Computed values

crystal & symmetry & case & functional & remark & result \\
\hline
monoclinic AlGa5P6Si6 & Cm & - & DFT-LDA & - & hole effective mass (harmonic mean over directions) 0.255 mₑ \\
PbAt2 & P63mc & sheet, 1 layer & rVV10 & - & hole effective mass (harmonic mean over directions) 1.036 mₑ \\
monoclinic Sn2PtS6 (tin platinum sulfide) & C2/m & - & optB88-vdW & - & hole effective mass (harmonic mean over directions) 0.645 mₑ \\
Hg2SeS & P21/m & - & mBJ & doubtful & hole effective mass (harmonic mean over directions) 0.876 mₑ \\
orthorhombic bismuth metasilicate & Cmc21 & - & DFT (r2SCAN) & - & hole effective mass (harmonic mean over directions) 1.319 mₑ; median of the energy distribution of optical transitions 7.552 eV \\
monoclinic N2O6Pd & P21/c & nanosheet, 1-layer & r2SCAN+rVV10 & doubtful & hole effective mass (harmonic mean over directions) 3.055 mₑ \\
monoclinic InSSb & C2/m & nanosheet, 1-layer & mTASK & - & hole effective mass (harmonic mean over directions) 1.316 mₑ \\
orthorhombic yttrium monoaluminate & Pmc21 & - & DFT (r2SCAN) & doubtful & hole effective mass (harmonic mean over directions) 1.494 mₑ \\
monoclinic strontium acetylide & C2/m & - & BEEF-vdW & doubtful & hole effective mass (harmonic mean over directions) 4.041 mₑ \\
tetragonal BaSr3Bi2S (barium strontium bismuth sulfide) & I4mm & - & DFT-LDA & - & hole effective mass (harmonic mean over directions) 0.213 mₑ \\
triclinic ordered SrGaTa0.5Nb0.5O5 & P-1 & - & DFT (PBEsol) & - & hole effective mass (harmonic mean over directions) 2.531 mₑ; median of the energy distribution of optical transitions 7.441 eV; mixing enthalpy with respect to C2/c SrGaTaO5 and C2/c SrGaNbO5 0.111 meV per atom \\
Ir4As4Te3Se & R3 & - & DFT (PBEsol) & - & hole effective mass (harmonic mean over directions) 0.339 mₑ; G_VRH 97.46 GPa; E_Hill 243.4 GPa; maximum zone-centre phonon frequency ω_max of the modelled cell 257.0 cm-1; median of the energy distribution of optical transitions 3.392 eV; mixing enthalpy with respect to P213 IrAsTe and P213 IrAsSe 18.95 meV per atom \\
Pt2SSe2Te & P21 & sheet, 3 layers & rVV10 & - & hole effective mass (harmonic mean over directions) 0.900 mₑ \\
Cd3ZnTe2Se2 & C2 & - & vdW-DF-cx & - & hole effective mass (harmonic mean over directions) 0.169 mₑ; G_VRH 13.52 GPa; E_Hill 37.08 GPa; maximum zone-centre phonon frequency ω_max of the modelled cell 207.0 cm-1; Poisson's ratio (Hill) 0.371; polycrystalline longitudinal sound velocity 3.429 km/s \\
monoclinic tungstyl chloride & Cc & nanosheet, thickness of 3 layers & rVV10 & doubtful & hole effective mass (harmonic mean over directions) 9.080 mₑ \\
triclinic ordered Al1.5In0.5Se5 & P1 & - & rev-vdW-DF2 & - & hole effective mass (harmonic mean over directions) 1.479 mₑ; mixing enthalpy with respect to Cc In2Se5 and Cc Al2Se5 7.348 meV per atom \\
monoclinic ordered W0.2Mo0.8S2 & Cm & nanosheet, thickness of 2 layers & rVV10 & - & hole effective mass (harmonic mean over directions) 0.990 mₑ \\
monoclinic Mg3SeTe2 & Cc & - & mTASK & doubtful & hole effective mass (harmonic mean over directions) 0.784 mₑ \\
LiScPdSn & F-43m & - & DFT (r2SCAN) & - & hole effective mass (harmonic mean over directions) 0.323 mₑ \\
tetragonal Sc4LiAg3Se8 (scandium lithium silver selenide) & I-4 & - & DFT (PBEsol) & - & hole effective mass (harmonic mean over directions) 0.474 mₑ; mixing enthalpy with respect to P-421m ScAgSe2 and P-421m ScLiSe2 1.557 meV per atom \\
trigonal Ca2Cl2Te & P-3m1 & - & vdW-DF3-opt2 & doubtful & hole effective mass (harmonic mean over directions) 0.601 mₑ \\
Na2HOBr & P21/m & - & r2SCAN+D4 & - & hole effective mass (harmonic mean over directions) 0.983 mₑ \\
HfZr2S3Se3 & Cm & sheet, 2 layers & r2SCAN+D3(BJ) & - & hole effective mass (harmonic mean over directions) 0.234 mₑ \\
half-Heusler HfPbPt & - & - & DFT (PBEsol) & - & hole effective mass (harmonic mean over directions) 0.260 mₑ; G_VRH 58.43 GPa; E_Hill 153.8 GPa; elastic constant C11 206.4 GPa; elastic constant C12 106.5 GPa \\